Simulation summary

[PBEsol] Mg2CdZn2S5 (Imm2): formation energy = -1.0 eV per atom
[PBE] HfV₃S₄O₄ (Cmmm): formation energy = -1.6 eV per atom
[rev-vdW-DF2] GeS (F4̄3m): formation energy = 0.0 eV per atom; vs observed: GeS (Pnma): formation enthalpy -69 kJ/mol, or -0.358 eV/atom (298 K)
[PBE+U] Rb₃K₂Fe₃O₆ (I4̄2d): formation energy = -1.6 eV per atom
[PBE+D3(BJ)] Ga₄S₃Se₃ (P2/m): formation energy = -0.5 eV per atom
[SevenNet-0 (machine-learned potential)] TiCo₄Al₈ (I4/mmm): formation energy = -0.5 eV per atom
[PBE+U] MnCoVO₄ (C2/m): formation energy = -2.0 eV per atom
[SevenNet-0 (machine-learned potential)] Ti₄TeO₃ (P6̄m2): formation energy = -1.7 eV per atom
[PBE+D3(BJ)] ZrWS₂Se₂ (Pm): formation energy = -0.9 eV per atom
[PW91] SrCaFeTaO₆ (F4̄3m) (remark: doubtful: it includes the strain energy of another functional's geometry): formation energy = -2.6 eV per atom
[PBE+U] NaScVO₄ (Pmc2₁): formation energy = -2.9 eV per atom
[RPBE] LuGaYN3 (Imm2): formation energy = -0.9 eV per atom